Within rev-vdW-DF2, the monoclinic Sr₂Ag₂Ge (010) surface (space group C2/c) (film thickness 11.9 Å) is found to have a density of states within about 0.2 eV of the Fermi level of 0.452 states/eV per atom. Within r2SCAN+D3(BJ)-ATM, the rhombohedral AgAl₇ (112̄0) surface (space group R3̄m) (film thickness 7.2 Å) is found to have a density of states within about 0.2 eV of the Fermi level of 0.353 states/eV per atom. Within r2SCAN meta-GGA, orthorhombic Au₃Cu₂ (space group Immm) is found to have a density of states within about 0.2 eV of the Fermi level of 0.268 states/eV per atom. the eta-Ti₃N₂ (112̄0) surface (film thickness 8.9 Å) was studied in rMS-RPBEl, where its density of states within about 0.2 eV of the Fermi level equals 0.552 states/eV per atom.